Q: What does r²SCAN+rVV10 give for a P4/mmm CoPt(001)/P$\bar{3}$m1 silicon ditelluride (01$\bar{1}$1) junction?
A: The interfacial work of separation is 2.78 J m-2, the d$_{min}$ (film–substrate) is 2.25 angstrom and the contact potential difference (CPD) is -0.86 eV.

Q: What does r²SCAN+rVV10 give for a Fd$\bar{3}$m PrMg$_{2}$(111)/Pn$\bar{3}$m cuprous oxide (111) junction (remark: this method failed a lab check: work of separation)?
A: The interfacial work of separation is 2.69 J m-2.

Task: estimate the r²SCAN+rVV10 result for a P6/mmm yttrium disilicide (10$\bar{1}$1)/P6$_{3}$/mmc Ti$_{2}$GaC(0001) junction.
Answer: interfacial work of separation 3.57 J m-2, d$_{min}$ (film–substrate) 2.58 angstrom and contact potential difference (CPD) -0.74 eV

Q: What does r²SCAN+rVV10 give for R-3 Ba2BiSbO6(10-14) on P-4m2 InGaSb2(112) [zincblende (110)]?
A: The interfacial work of separation is 0.97 J m-2, the d$_{min}$ (film–substrate) is 1.85 angstrom and the interfacial dipole energy is -0.46 eV.

Q: What does r²SCAN+rVV10 give for P63/mcm Hf5Al3N(0001) on C2/c PrNbO4(22-1) (remark: this method failed a lab check: work of separation)?
A: The interfacial work of separation is 2.34 J m-2.

Task: estimate the r²SCAN+rVV10 result for an I$\bar{4}$2m copper zinc germanium sulfide (001)/I4$_{1}$/a strontium tungstate (001) junction.
Answer: interfacial work of separation 0.67 J m-2, d$_{min}$ (film–substrate) 2.22 angstrom and interfacial dipole energy 0.63 eV

Task: estimate the r²SCAN+rVV10 result for Fm-3m PbS(100) on I4mm Pb2ZrTiO6(110) [perovskite (100)].
Answer: interfacial work of separation 1.33 J m-2, d$_{min}$ (film–substrate) 2.62 angstrom and interfacial dipole energy 0.26 eV

Q: What does r²SCAN+rVV10 give for Fm-3m HgF2(110) on Cmm2 V2MoO8(010)?
A: The interfacial work of separation is 1.16 J m-2, the d$_{min}$ (film–substrate) is 1.88 angstrom and the interfacial dipole energy is -0.51 eV.